Relaxed structures from a DFT study of NH2NH adsorbed on Mo(321) precovered with 1.2 C6H6 per nm²

They can include metastable forms and reference structures, such as a clean host or a free molecule. Learned potentials proposed many of the starting structures, and made any amorphous part.

A slab (C12H15Mo99N2), relaxed in rev-vdW-DF2 with the first 45 atoms held:
128
Lattice="13.6343 0 0 -5.9991 12.2436 0 0 0 25" pbc="T T F"
Mo 0 0 6
Mo 2.363 1.36 6
Mo 4.727 2.721 6
Mo 7.09 4.081 6
Mo 9.453 5.442 6
Mo -1.818 6.802 6
Mo 0.545 8.162 6
Mo 2.909 9.523 6
Mo 5.272 10.883 6
Mo 9.271 0.291 6.841
Mo 11.635 1.652 6.841
Mo 0.364 3.012 6.841
Mo 2.727 4.373 6.841
Mo 5.09 5.733 6.841
Mo 7.453 7.093 6.841
Mo -3.818 8.454 6.841
Mo -1.454 9.814 6.841
Mo 0.909 11.175 6.841
Mo 4.908 0.583 7.683
Mo 7.272 1.943 7.683
Mo 9.635 3.304 7.683
Mo -1.636 4.664 7.683
Mo 0.727 6.025 7.683
Mo 3.09 7.385 7.683
Mo 5.454 8.745 7.683
Mo 7.817 10.106 7.683
Mo -3.454 11.466 7.683
Mo 0.545 0.875 8.525
Mo 2.909 2.235 8.525
Mo 5.272 3.595 8.525
Mo 7.635 4.956 8.525
Mo 9.998 6.316 8.525
Mo -1.272 7.677 8.525
Mo 1.091 9.037 8.525
Mo 3.454 10.397 8.525
Mo 5.817 11.758 8.525
Mo 9.817 1.166 9.366
Mo 12.18 2.526 9.366
Mo 0.909 3.887 9.366
Mo 3.272 5.247 9.366
Mo 5.636 6.608 9.366
Mo 7.999 7.968 9.366
Mo -3.272 9.328 9.366
Mo -0.909 10.689 9.366
Mo 1.454 12.049 9.366
Mo 3.093 0.112 10.226
Mo 5.46 1.468 10.222
Mo 7.821 2.839 10.205
Mo 10.178 4.199 10.219
Mo -1.092 5.559 10.217
Mo 1.277 6.912 10.22
Mo 3.64 8.277 10.212
Mo 5.992 9.645 10.209
Mo -5.274 10.996 10.215
Mo 3.472 3.127 11.03
Mo 5.841 4.492 11.042
Mo 1.667 9.935 11.039
Mo 4.022 11.298 11.04
Mo 12.375 0.417 11.09
Mo 1.116 1.778 11.069
Mo 8.192 5.86 11.085
Mo -3.064 7.227 11.071
Mo -0.701 8.583 11.067
Mo 8.016 0.685 11.869
Mo 10.377 2.07 11.931
Mo -0.896 3.439 11.903
Mo 1.46 4.777 11.874
Mo 3.836 6.117 11.861
Mo 6.192 7.513 11.925
Mo 8.536 8.858 11.854
Mo -2.735 10.229 11.914
Mo -0.367 11.559 11.888
Mo 6.024 2.325 12.722
Mo 1.828 7.796 12.745
Mo 4.201 9.15 12.74
Mo 3.679 1.005 12.757
Mo 8.356 3.742 12.785
Mo 10.751 5.069 12.794
Mo -0.512 6.41 12.777
Mo 6.557 10.502 12.803
Mo -4.711 11.842 12.778
Mo 12.91 1.258 13.486
Mo 1.6 2.619 13.453
Mo 4.001 4.046 13.532
Mo 8.734 6.751 13.461
Mo -2.565 8.077 13.469
Mo -0.215 9.394 13.451
Mo 2.194 10.863 13.55
Mo 6.339 5.294 13.644
Mo 4.534 12.095 13.622
Mo 8.488 1.707 14.248
Mo 4.294 7.105 14.234
Mo 6.212 0.087 14.301
Mo 10.962 2.884 14.253
Mo -0.321 4.258 14.253
Mo 2.013 5.558 14.292
Mo 6.787 8.337 14.266
Mo -4.587 9.726 14.311
Mo -2.135 11.101 14.339
C 5.184 4.298 15.646
C 3.382 11.179 15.649
H 1.898 0.254 15.842
H 5.478 3.264 15.847
C 3.742 4.601 15.843
C 1.932 11.473 15.848
C 6.207 5.305 15.87
H 3.683 10.155 15.88
C 4.393 12.197 15.866
N -3.47 10.535 15.966
C 9.955 1.333 16.108
C 5.782 6.687 16.102
N -3.251 11.953 16.06
C 7.573 0.622 16.219
H 7.185 4.987 16.244
C 3.388 5.998 16.198
H 5.368 11.884 16.253
H 3.189 3.809 16.36
H 1.396 10.676 16.377
C 8.595 1.603 16.474
H 10.728 2.037 16.485
C 4.421 6.973 16.451
H 6.558 7.386 16.479
H 6.613 0.783 16.737
H 2.432 6.169 16.72
H -3.156 10.056 16.814
H 3.193 0.005 16.935
H 8.333 2.554 16.944
H 4.168 7.92 16.933

A slab (C12H15Mo99N2), relaxed in rev-vdW-DF2 with the first 45 atoms held:
128
Lattice="13.6343 0 0 -5.9991 12.2436 0 0 0 25" pbc="T T F"
Mo 0 0 6
Mo 2.363 1.36 6
Mo 4.727 2.721 6
Mo 7.09 4.081 6
Mo 9.453 5.442 6
Mo -1.818 6.802 6
Mo 0.545 8.162 6
Mo 2.909 9.523 6
Mo 5.272 10.883 6
Mo 9.271 0.291 6.841
Mo 11.635 1.652 6.841
Mo 0.364 3.012 6.841
Mo 2.727 4.373 6.841
Mo 5.09 5.733 6.841
Mo 7.453 7.093 6.841
Mo -3.818 8.454 6.841
Mo -1.454 9.814 6.841
Mo 0.909 11.175 6.841
Mo 4.908 0.583 7.683
Mo 7.272 1.943 7.683
Mo 9.635 3.304 7.683
Mo -1.636 4.664 7.683
Mo 0.727 6.025 7.683
Mo 3.09 7.385 7.683
Mo 5.454 8.745 7.683
Mo 7.817 10.106 7.683
Mo -3.454 11.466 7.683
Mo 0.545 0.875 8.525
Mo 2.909 2.235 8.525
Mo 5.272 3.595 8.525
Mo 7.635 4.956 8.525
Mo 9.998 6.316 8.525
Mo -1.272 7.677 8.525
Mo 1.091 9.037 8.525
Mo 3.454 10.397 8.525
Mo 5.817 11.758 8.525
Mo 9.817 1.166 9.366
Mo 12.18 2.526 9.366
Mo 0.909 3.887 9.366
Mo 3.272 5.247 9.366
Mo 5.636 6.608 9.366
Mo 7.999 7.968 9.366
Mo -3.272 9.328 9.366
Mo -0.909 10.689 9.366
Mo 1.454 12.049 9.366
Mo 3.09 0.117 10.204
Mo 5.456 1.482 10.218
Mo 7.825 2.83 10.216
Mo 10.188 4.196 10.21
Mo -1.088 5.553 10.225
Mo 1.263 6.924 10.213
Mo 3.632 8.275 10.218
Mo 6 9.633 10.228
Mo -5.272 10.997 10.211
Mo 12.376 0.407 11.04
Mo -3.059 7.214 11.042
Mo -0.714 8.578 11.044
Mo 4.024 11.29 11.041
Mo 1.106 1.774 11.084
Mo 3.483 3.141 11.063
Mo 5.846 4.502 11.069
Mo 8.219 5.866 11.069
Mo 1.643 9.939 11.084
Mo 8.005 0.694 11.88
Mo 10.388 2.046 11.877
Mo -0.895 3.423 11.932
Mo 1.476 4.798 11.897
Mo 3.807 6.141 11.86
Mo 6.17 7.487 11.922
Mo 8.552 8.856 11.871
Mo -2.715 10.214 11.867
Mo -0.363 11.594 11.923
Mo 4.186 9.152 12.746
Mo 3.65 1.008 12.774
Mo 6.05 2.327 12.796
Mo 8.398 3.688 12.755
Mo 10.746 5.107 12.772
Mo -0.514 6.412 12.765
Mo 1.815 7.792 12.774
Mo 6.589 10.462 12.758
Mo -4.733 11.863 12.767
Mo 6.326 5.302 13.449
Mo 2.17 10.813 13.443
Mo 1.643 2.628 13.478
Mo 3.991 4.004 13.473
Mo 8.674 6.717 13.464
Mo -2.55 8.151 13.535
Mo 4.551 12.212 13.546
Mo 12.9 1.191 13.626
Mo -0.211 9.383 13.624
Mo -0.295 4.236 14.245
Mo 2.05 5.629 14.248
Mo 6.24 0.164 14.263
Mo 8.592 1.494 14.322
Mo 10.864 3.062 14.254
Mo 4.277 7.007 14.333
Mo 6.789 8.341 14.283
Mo -4.524 9.644 14.319
Mo -2.252 11.215 14.252
C 11.759 0.241 15.645
C -1.362 8.414 15.645
C -2.804 8.726 15.849
C 10.317 0.549 15.855
C 12.783 1.25 15.857
H -1.071 7.382 15.859
N 5.525 7.741 15.928
C -0.338 9.418 15.862
H 6.061 11.457 15.866
H 4.229 9.352 15.993
C -1.275 2.629 16.111
N 4.229 8.334 16.137
C -0.756 10.801 16.102
H 0.125 0.928 16.235
C 9.968 1.945 16.217
H 0.636 9.091 16.239
C -3.148 10.12 16.224
H -3.356 7.931 16.363
H 3.766 12.006 16.382
C 11.005 2.915 16.473
H -0.494 3.327 16.48
C -2.111 11.09 16.469
H 0.026 11.501 16.468
H 9.014 2.115 16.746
H 5.809 7.186 16.739
H -4.1 10.288 16.757
H 10.751 3.869 16.942
H -2.358 12.049 16.93
H 3.783 8.06 17.018

A slab (C12H15Mo99N2), relaxed in rev-vdW-DF2 with the first 45 atoms held:
128
Lattice="13.6343 0 0 -5.9991 12.2436 0 0 0 25" pbc="T T F"
Mo 0 0 6
Mo 2.363 1.36 6
Mo 4.727 2.721 6
Mo 7.09 4.081 6
Mo 9.453 5.442 6
Mo -1.818 6.802 6
Mo 0.545 8.162 6
Mo 2.909 9.523 6
Mo 5.272 10.883 6
Mo 9.271 0.291 6.841
Mo 11.635 1.652 6.841
Mo 0.364 3.012 6.841
Mo 2.727 4.373 6.841
Mo 5.09 5.733 6.841
Mo 7.453 7.093 6.841
Mo -3.818 8.454 6.841
Mo -1.454 9.814 6.841
Mo 0.909 11.175 6.841
Mo 4.908 0.583 7.683
Mo 7.272 1.943 7.683
Mo 9.635 3.304 7.683
Mo -1.636 4.664 7.683
Mo 0.727 6.025 7.683
Mo 3.09 7.385 7.683
Mo 5.454 8.745 7.683
Mo 7.817 10.106 7.683
Mo -3.454 11.466 7.683
Mo 0.545 0.875 8.525
Mo 2.909 2.235 8.525
Mo 5.272 3.595 8.525
Mo 7.635 4.956 8.525
Mo 9.998 6.316 8.525
Mo -1.272 7.677 8.525
Mo 1.091 9.037 8.525
Mo 3.454 10.397 8.525
Mo 5.817 11.758 8.525
Mo 9.817 1.166 9.366
Mo 12.18 2.526 9.366
Mo 0.909 3.887 9.366
Mo 3.272 5.247 9.366
Mo 5.636 6.608 9.366
Mo 7.999 7.968 9.366
Mo -3.272 9.328 9.366
Mo -0.909 10.689 9.366
Mo 1.454 12.049 9.366
Mo 3.091 0.111 10.226
Mo 5.453 1.475 10.223
Mo 7.817 2.834 10.21
Mo 10.181 4.201 10.208
Mo -1.09 5.559 10.219
Mo 1.276 6.91 10.216
Mo 3.641 8.276 10.208
Mo 5.995 9.637 10.218
Mo -5.272 11 10.216
Mo 12.383 0.412 11.047
Mo 3.47 3.13 11.036
Mo 5.832 4.49 11.039
Mo 4.027 11.296 11.038
Mo 1.099 1.775 11.092
Mo 8.194 5.85 11.081
Mo -3.062 7.226 11.068
Mo -0.7 8.583 11.065
Mo 1.674 9.941 11.068
Mo 8.545 8.855 11.849
Mo 8.005 0.694 11.874
Mo 10.375 2.046 11.867
Mo -0.91 3.425 11.931
Mo 1.46 4.775 11.879
Mo 3.837 6.129 11.873
Mo 6.188 7.505 11.923
Mo -2.721 10.228 11.911
Mo -0.356 11.581 11.904
Mo 6.036 2.326 12.743
Mo 3.659 1.016 12.757
Mo 8.354 3.708 12.761
Mo 10.736 5.087 12.775
Mo -0.499 6.398 12.796
Mo 1.839 7.771 12.757
Mo 4.201 9.186 12.769
Mo 6.585 10.482 12.76
Mo -4.724 11.85 12.786
Mo 1.631 2.647 13.45
Mo 4.006 4.06 13.541
Mo 8.734 6.749 13.464
Mo -2.561 8.077 13.468
Mo -0.221 9.375 13.482
Mo 2.141 10.779 13.462
Mo 4.542 12.225 13.529
Mo 12.885 1.203 13.649
Mo 6.348 5.284 13.623
Mo 6.215 0.144 14.224
Mo 10.825 3.032 14.248
Mo 8.556 1.474 14.304
Mo -0.309 4.232 14.263
Mo 2.039 5.575 14.319
Mo 4.303 7.144 14.251
Mo 6.8 8.335 14.253
Mo -4.561 9.74 14.315
Mo -2.133 11.064 14.326
C 11.698 0.207 15.642
C 5.21 4.331 15.641
H 2.022 0.325 15.818
C 10.257 0.52 15.844
C 3.769 4.635 15.85
C 12.728 1.206 15.879
H 5.509 3.301 15.856
C 6.231 5.343 15.852
H 5.986 11.417 15.859
N -3.481 10.573 15.981
C 12.309 2.595 16.097
C 5.804 6.724 16.099
N -3.17 11.974 16.054
C 9.916 1.913 16.217
H 7.209 5.024 16.227
C 3.416 6.028 16.218
H 0.023 0.872 16.35
H 3.219 3.84 16.367
H 3.701 11.968 16.352
C 10.952 2.884 16.461
H -0.545 3.293 16.471
C 4.448 7.004 16.467
H 6.583 7.424 16.47
H 8.962 2.086 16.744
H 2.462 6.196 16.746
H -3.161 10.088 16.824
H 3.297 0.013 16.92
H 10.702 3.843 16.922
H 4.192 7.957 16.935

A slab (C12H15Mo99N2), relaxed in rev-vdW-DF2 with the first 45 atoms held:
128
Lattice="13.6343 0 0 -5.9991 12.2436 0 0 0 25" pbc="T T F"
Mo 0 0 6
Mo 2.363 1.36 6
Mo 4.727 2.721 6
Mo 7.09 4.081 6
Mo 9.453 5.442 6
Mo -1.818 6.802 6
Mo 0.545 8.162 6
Mo 2.909 9.523 6
Mo 5.272 10.883 6
Mo 9.271 0.291 6.841
Mo 11.635 1.652 6.841
Mo 0.364 3.012 6.841
Mo 2.727 4.373 6.841
Mo 5.09 5.733 6.841
Mo 7.453 7.093 6.841
Mo -3.818 8.454 6.841
Mo -1.454 9.814 6.841
Mo 0.909 11.175 6.841
Mo 4.908 0.583 7.683
Mo 7.272 1.943 7.683
Mo 9.635 3.304 7.683
Mo -1.636 4.664 7.683
Mo 0.727 6.025 7.683
Mo 3.09 7.385 7.683
Mo 5.454 8.745 7.683
Mo 7.817 10.106 7.683
Mo -3.454 11.466 7.683
Mo 0.545 0.875 8.525
Mo 2.909 2.235 8.525
Mo 5.272 3.595 8.525
Mo 7.635 4.956 8.525
Mo 9.998 6.316 8.525
Mo -1.272 7.677 8.525
Mo 1.091 9.037 8.525
Mo 3.454 10.397 8.525
Mo 5.817 11.758 8.525
Mo 9.817 1.166 9.366
Mo 12.18 2.526 9.366
Mo 0.909 3.887 9.366
Mo 3.272 5.247 9.366
Mo 5.636 6.608 9.366
Mo 7.999 7.968 9.366
Mo -3.272 9.328 9.366
Mo -0.909 10.689 9.366
Mo 1.454 12.049 9.366
Mo 3.104 0.116 10.227
Mo 5.461 1.473 10.223
Mo 7.819 2.834 10.209
Mo 10.182 4.197 10.216
Mo -1.081 5.547 10.215
Mo 1.282 6.918 10.21
Mo 3.635 8.276 10.224
Mo 5.997 9.646 10.212
Mo -5.271 10.999 10.21
Mo 1.118 1.77 11.04
Mo 3.477 3.129 11.039
Mo -0.689 8.565 11.037
Mo 4.015 11.296 11.043
Mo 12.37 0.423 11.083
Mo 5.831 4.497 11.086
Mo 8.206 5.862 11.065
Mo -3.065 7.215 11.064
Mo 1.654 9.939 11.059
Mo 8.014 0.686 11.883
Mo 10.367 2.074 11.925
Mo -0.897 3.416 11.873
Mo 1.479 4.773 11.875
Mo 3.834 6.145 11.928
Mo 6.207 7.524 11.902
Mo 8.56 8.885 11.892
Mo -2.714 10.21 11.875
Mo -0.353 11.566 11.936
Mo -4.715 11.905 12.747
Mo 3.689 0.969 12.752
Mo 5.994 2.342 12.776
Mo 8.37 3.716 12.781
Mo 10.778 5.055 12.79
Mo -0.523 6.41 12.758
Mo 1.837 7.844 12.78
Mo 4.21 9.145 12.758
Mo 6.539 10.527 12.773
Mo -2.603 8.033 13.445
Mo 12.908 1.294 13.458
Mo 1.647 2.701 13.537
Mo 6.375 5.343 13.492
Mo 8.694 6.676 13.481
Mo -0.185 9.403 13.507
Mo 3.998 3.926 13.626
Mo 2.219 10.881 13.585
Mo 4.545 12.118 13.605
Mo 4.422 6.961 14.244
Mo 6.751 8.34 14.224
Mo -4.544 9.69 14.217
Mo -2.317 11.068 14.242
Mo 8.462 1.689 14.258
Mo 10.989 2.908 14.253
Mo -0.31 4.229 14.325
Mo 1.945 5.782 14.256
Mo 0.231 12.225 14.409
C 2.853 2.958 15.635
C 3.508 11.24 15.636
C 10.5 0.036 15.841
H 3.14 1.925 15.848
N -0.408 9.559 15.77
N -0.891 10.935 15.831
C 1.413 3.27 15.85
C 3.883 3.96 15.853
H 3.838 10.224 15.874
C 2.056 11.503 15.903
C 10.035 1.41 16.064
C 3.465 5.344 16.094
H 4.855 3.634 16.236
C 1.07 4.661 16.232
H -1.096 8.916 16.182
H 0.502 9.44 16.241
H 5.483 11.989 16.226
C 7.683 0.648 16.277
H 10.801 2.137 16.424
H 0.861 2.473 16.359
C 8.684 1.654 16.479
C 2.111 5.631 16.469
H 4.249 6.038 16.464
H 1.639 10.734 16.568
H 6.735 0.802 16.812
H 0.126 4.827 16.777
H -1.103 11.195 16.807
H 8.413 2.618 16.918
H 1.871 6.578 16.96
